Formula	Case	Theory	h_Pd above the clean-surface top atomic plane [angstrom]	Pd offset from the lattice site [angstrom]	Minimum Pd–Si interatomic distance [angstrom]	Minimum Pd–Rh interatomic distance [angstrom]	Bader charge on Pd [e]	Δr_max (host atoms) [angstrom]
Pd in place of one Rh atom 3.3 Å below the Si-terminated MnP-type RhSi(011) surface	axes b < a < c	rev-vdW-DF2	-3.28	0.05	2.44	2.82	-0.62	0.10